Calculated properties

V2Ni4Pt3 (C2/m) by r²SCAN → intensity reflection coefficient at 450 nm 69 %, intensity reflection coefficient at 550 nm 71 %, intensity reflection coefficient at 633 nm 71 %, intensity reflection coefficient at 650 nm 70 %
Sc₃Fe₂Si₃ (Cmcm) by r²SCAN → average partial charge on scandium by Bader partitioning 1.54 e, average partial charge on iron by Bader partitioning -0.59 e, average partial charge on silicon by Bader partitioning -1.14 e
La₄AgSnO (Cmcm) by r²SCAN → electron occupation of the 5s subshell per tin atom 1.4, Sn 5s-band center vs. EF (occupied states) -7.04 eV, electron occupation of the 5p subshell per tin atom 3.1, Sn 5p-band center vs. EF (occupied states) -1.67 eV, electron occupation of the 2p subshell per oxygen atom 4.7, O 2p-band center vs. EF (occupied states) -5.27 eV
MnPd₆In (P4/mmm) by r²SCAN → theoretical Eg 0.0 eV
FeNbTe₄ (Pmn2₁) by r2SCAN+rVV10 → Fe–Te nearest-neighbor distance 2.61 angstrom, Nb–Te nearest-neighbor distance 2.67 angstrom
HfCoIrGa (F-43m) by r²SCAN → absorptive part of the interband relative permittivity at 3 eV 17, absorptive part of the interband relative permittivity at 5 eV 15
Pd₈AuBi₂ (C2/m) by r²SCAN → absorptive part of the interband relative permittivity at 0.5 eV 104, absorptive part of the interband relative permittivity at 0.75 eV 65, absorptive part of the interband relative permittivity at 1 eV 47, absorptive part of the interband relative permittivity at 1.25 eV 33, absorptive part of the interband relative permittivity at 1.5 eV 27, absorptive part of the interband relative permittivity at 2 eV 20
SrNi₁₀P₆ (Pnma) by r²SCAN → lightness (L*) 78, colour parameter a* 1, CIELAB b* 6, CIELAB chroma C* 6
CrB-type HfAl by r²SCAN → Fermi-level density of states 0.51 per eV per atom
Sr₂NiGe (R3m) by r2SCAN+rVV10 → magnitude of the Ge quadrupole coupling constant 18.7 MHz, max. NQR freq. (Ge) 3.12 MHz
Sc₄HfAg₃ (P4/mmm) by r²SCAN → average partial charge on scandium by Bader partitioning 1.42 e, average partial charge on hafnium by Bader partitioning -1.16 e, average partial charge on silver by Bader partitioning -1.50 e
C₁₀H₁₆ClN (P2₁) by r2SCAN+rVV10 → energy above the convex hull 108 meV per atom, E_coh per atom 4.49 eV atom⁻¹, mass per unit volume 1.15 g cm⁻³
VFe₅Si₄ (P4/mmm) by r²SCAN → Bader volume averaged over V sites 9.5 Å³, Bader volume averaged over Fe sites 11.2 Å³, Bader volume averaged over Si sites 9.8 Å³
PaNi₂H₆ (P6/mmm) by r²SCAN → electron occupation of the 6d subshell per protactinium atom 2.8, Pa 6d-band center vs. EF (occupied states) -4.54 eV, electron occupation of the 5f subshell per protactinium atom 1.9, Pa 5f-band center vs. EF (occupied states) -1.15 eV, electron occupation of the 3d subshell per nickel atom 8.8, Ni 3d-band center vs. EF (occupied states) -2.61 eV
La2ScNi9 (R-3m) by r²SCAN → average partial charge on lanthanum by Bader partitioning 1.13 e, average partial charge on scandium by Bader partitioning 1.65 e, average partial charge on nickel by Bader partitioning -0.43 e
CsTl2SbCl6 (R3) by r2SCAN+rVV10 → electron effective mass in the ab plane 2.0 mₑ, electron effective mass along c 1.4 mₑ